First-principles data

Crystal  Symmetry  Theory  Calculated band gap [eV]
YCu2P2  P-3m1  TPSS  0.00